Simulation summary

CHGNet 0.3.0+D3(BJ) (machine-learned potential) run on rhombohedral C4Cl3CoO4Si (R3, no. 146) finished: volume per atom = 19 Å³ per atom